Computed values

Crystal; Symmetry; Case; Method; Remark; Result
fcc Rh; -; -; r2SCAN; -; "density of states within about 0.2 eV of the Fermi level 1.263 states/eV per atom; mean Fermi velocity 6.306 10⁵ m/s"
ZrSi3C2Ge2; P3m1, #156; -; PBE; -; density of states within about 0.2 eV of the Fermi level 0.333 states/eV per atom
Co2PtNi; P4/mmm; -; PBE; -; "density of states within about 0.2 eV of the Fermi level 0.990 states/eV per atom; mean Fermi velocity 3.489 10⁵ m/s; spin polarisation near the Fermi level -63.67 %; largest spin moment on one atom 1.830 μB"
BiTiLa2O6; P4/mmm, #123; -; PBEsol; doubtful; density of states within about 0.2 eV of the Fermi level 0.517 states/eV per atom
Ta3Nb3Si4; Amm2; -; PBE; -; density of states within about 0.2 eV of the Fermi level 0.629 states/eV per atom
Al2GaPt2; P3m1, #156; using the Ni2GaAl2 cell parameters; PBE; -; density of states within about 0.2 eV of the Fermi level 0.155 states/eV per atom
ZrClF; P6_3/mmc, #194; using the TiClF cell parameters; LDA; -; density of states within about 0.2 eV of the Fermi level 0.774 states/eV per atom
ZrHf2CN2; P3m1, #156; -; LDA; -; density of states within about 0.2 eV of the Fermi level 0.282 states/eV per atom
Pd6FeMn; P4/mmm, #123; -; r2SCAN; -; "density of states within about 0.2 eV of the Fermi level 0.613 states/eV per atom; spin polarisation near the Fermi level -39.37 %; largest spin moment on one atom 4.132 μB"
MoW4N5; P-6m2, #187; +0.5% axial strain in the [0001] direction; r2SCAN; -; "density of states within about 0.2 eV of the Fermi level 0.516 states/eV per atom; energy relative to the unstrained cell 0.375 meV/atom; uniaxial stress, positive in tension 2.898 GPa"
Au8S; F-43m, #216; -; r2SCAN+D3(BJ); -; density of states within about 0.2 eV of the Fermi level 0.135 states/eV per atom
Ag3In; P-3m1; +2.4% biaxial strain in the (0001) plane, other dimensions held; WC; -; density of states within about 0.2 eV of the Fermi level 0.288 states/eV per atom
Al2Pt4CoMn; R-3m, #166; external pressure of 15 GPa; PBEsol; -; "density of states within about 0.2 eV of the Fermi level 0.848 states/eV per atom; spin polarisation near the Fermi level -52.21 %; largest spin moment on one atom 3.567 μB"
SnZrSe4; -; sheet, +0.8% in-plane biaxial strain; PBEsol; -; density of states within about 0.2 eV of the Fermi level 0.203 states/eV per atom
MoReO6; P4/mmm, #123; -; PBE; -; density of states within about 0.2 eV of the Fermi level 0.159 states/eV per atom
HgSnSeTe; Pm, #6; under biaxial strain of +1.6% in the (100) plane; vdW-DF; doubtful: the k-mesh, or the interpolation on it, may be too coarse; density of states within about 0.2 eV of the Fermi level 0.372 states/eV per atom
Pb2TiRuO6; P4/mmm; -; MS2; -; density of states within about 0.2 eV of the Fermi level 0.418 states/eV per atom
SnEuN2; P3m1, #156; biaxially strained by +1.6% in the (0001) plane, cell otherwise fixed; PBEsol; doubtful: the average over energy may be far from the value at the Fermi level itself, and can even change the other way; density of states within about 0.2 eV of the Fermi level 1.097 states/eV per atom
PdCo3Si4; R3, #146; biaxially strained by +2% in the (10-10) plane, cell otherwise fixed; PBE; -; density of states within about 0.2 eV of the Fermi level 0.441 states/eV per atom
Ga2NAs; R3m, #160; strained +1.5% in shear between [11-20] and [0001]; PBE; -; "density of states within about 0.2 eV of the Fermi level 0.143 states/eV per atom; energy relative to the unstrained cell 0.507 meV/atom; shear stress 0.623 GPa"
TiN; Fm-3m, #225; using the ZrN cell parameters; BLYP; -; "density of states within about 0.2 eV of the Fermi level 0.671 states/eV per atom; mean Fermi velocity 4.830 10⁵ m/s"
Hg2CuZr; F-43m, #216; -; PBEsol; -; "density of states within about 0.2 eV of the Fermi level 0.402 states/eV per atom; mean Fermi velocity 5.839 10⁵ m/s"
CoMn; P-6m2, #187; using the TiCo cell parameters; LDA; -; "density of states within about 0.2 eV of the Fermi level 1.811 states/eV per atom; mean Fermi velocity 1.718 10⁵ m/s; spin polarisation near the Fermi level 8.63 %; largest spin moment on one atom 2.472 μB"
Sn3Ge3Si4; Imm2, #44; +1.5% axial strain in the [010] direction; PBEsol+SOC; -; "density of states within about 0.2 eV of the Fermi level 0.106 states/eV per atom; energy relative to the unstrained cell 1.515 meV/atom; uniaxial stress, positive in tension 1.187 GPa"